DFT results

A neutral Ag vacancy in AgCuIn2Bi2 (space group F222) (36-atom cell, from the pure elements) was studied in BEEF-vdW (remark: doubtful: it includes the strain energy of another functional's geometry), where its formation energy E_f equals -0.16 eV.